Pb2SnRuO6 (P4/mmm) / SevenNet-0 (machine-learned potential) / lowest ω_opt(Γ) (< 0 if imaginary) -124.5 cm⁻¹
Mg3SSeTe (Imm2) / PET-OMat-S (machine-learned potential) / formation enthalpy -1.15 eV per atom
HfSnO4 (Cmmm), shear strain of +4.5% between the [010] and [001] directions / PET-OMat-S (machine-learned potential) / E_strained − E_unstrained 7.100 meV per atom / shear stress τ 3.978 GPa
Nb6PtPd (P4/mmm), +1% biaxial strain in (110), no Poisson relaxation / PBE / density of states within about 0.2 eV of the Fermi energy 1.057 states/eV per atom / E_strained − E_unstrained 3.822 meV per atom / average of the two in-plane principal stresses (tension taken as positive) 4.079 GPa
In2GaAlO6 (P-6m2) / LDA / cell volume per atom 11.1 Å^3/atom
NdGeSi (Imma), -3% biaxial strain in the (001) plane / r2SCAN / largest atomic spin magnetic moment 2.898 μB
fluorite-type TiH2, -2.25% isotropic strain within the (110) plane / WC (remark: doubtful) / average vF 2.042 10⁵ m/s
CsLuS2 (R-3m) / PBEsol / formation enthalpy -1.84 eV per atom
Fe3Al (Fm-3m) / r2SCAN / cell volume per atom 12.1 Å^3/atom
LiMgPtSn (F-43m) / PBEsol / density of states within about 0.2 eV of the Fermi energy 0.269 states/eV per atom / average vF 9.735 10⁵ m/s / modulus of rigidity (Hill average) 45.64 GPa / Young's modulus (Voigt–Reuss–Hill average) 118.5 GPa / elastic constant C11 125.6 GPa / elastic constant C12 83.71 GPa
InAlSb2 (R3m), on the lattice of GaAlSb2 / PBE / incompressibility 65 GPa
SbTaP2I2 (P-6m2), P = 2 GPa / LDA / density of states within about 0.2 eV of the Fermi energy 0.403 states/eV per atom
In3As2Sb (P3m1) / vdW-DF-cx (remark: doubtful: it includes the strain energy of another functional's geometry) / formation enthalpy -0.14 eV per atom
HfZrO4 (Pmmn) / BLYP / cell volume per atom 11.8 Å^3/atom
B20 CoGe, P = 4 GPa / PBEsol / lowest ω_opt(Γ) (< 0 if imaginary) 148.0 cm⁻¹
ScGaN2 (P3m1) / PBE / lowest ω_opt(Γ) (< 0 if imaginary) 143.6 cm⁻¹ / ε∞ (isotropic average) 6.608 / zero-frequency electronic refractive index (directional average) 2.571 / birefringence Δn (ne − no) -0.050
Si3GeO8 (Pmmm), [100] axis strained uniaxially by +1% / PBEsol / harmonic average of the effective mass of holes over crystal directions 1.231 mₑ / E_strained − E_unstrained 1.313 meV per atom / σ_uniaxial (tensile > 0) 5.304 GPa
HfTaTiN3 (Imm2) / PBE+rVV10L / density of states within about 0.2 eV of the Fermi energy 0.372 states/eV per atom
Au2Ga2SeTe3 (Pmm2), P = 4.5 GPa / PBEsol / unit cell dimension a 3.938 Å / unit-cell parameter b 5.575 Å / unit cell dimension c 7.856 Å / mass density 9.582 g/cm³ / avg. NN distance rNN 2.740 Å
ReSSe (P3m1) / optB88-vdW (remark: doubtful: it includes the strain energy of another functional's geometry) / formation enthalpy -0.24 eV per atom
GeSiO4 (F-43m), in the SnSiO4 lattice / LDA (remark: doubtful) / harmonic average of the effective mass of holes over crystal directions 1.686 mₑ
6H-GeC, initialized in form 1 of P63mc / PET-MAD-S 1.6+D3(BJ) (machine-learned potential) / transverse wave speed cT in a polycrystalline solid 5.037 km/s / Debye temperature (elastic) 725.5 K
PtInTl (F-43m) / PBEsol / lowest ω_opt(Γ) (< 0 if imaginary) 109.0 cm⁻¹
Co2ZnSn (P4/mmm), ferromagnetic (110) planes stacked antiferromagnetically / PBEsol / cell volume per atom 13.0 Å^3/atom
GeScInTe4 (I-4m2) / PBE / density of states within about 0.2 eV of the Fermi energy 0.423 states/eV per atom
LiBeBi (P63/mmc) / PET-MAD-S 1.6 (machine-learned potential) / cell volume per atom 20.9 Å^3/atom
La2ScAlO6 (P4/mmm), P = 8 GPa / WC / effective mass of electrons 0.53 mₑ
InGaAl2S6 (Cm) / vdW-DF-cx / calculated E_gap 0.98 eV
Ge2PBr, atomically thin sheet, -2% in-plane biaxial strain / PET-OMAD-S (machine-learned potential) (remark: without LO-TO splitting) / highest phonon wavenumber at q = 0 (without LO–TO splitting) 372 cm⁻¹
InAlO3 (P6_3/mmc), [0001] axis strained by +1%, remaining dimensions unchanged / PBEsol / εs 10.6
ZrSi (Cmcm) / PET-OMat-S (machine-learned potential) / formation enthalpy -0.50 eV per atom [lab value: ZrSi (FeB type, Pnma): formation enthalpy = -37 kcal/mol (298 K)]
MgAgAs-type TiPtGe / HSE06 / calculated E_gap 1.66 eV